{"compound": "low-density non-crystalline InGaZnO4 (mass density 5.53 g/cm³)", "system": "O atom (bonded to 1 In, 1 Ga and 1 Zn at 1.82 to 2.14 Å), defect-free quenched configuration #6", "method": "r2SCAN meta-GGA", "remark": "such values missed their lab check; a learned potential made the glass; the sign means little, as η is near 1", "¹⁷O QCC (C_Q) [MHz]": 4.72, "EFG tensor asymmetry": 0.94}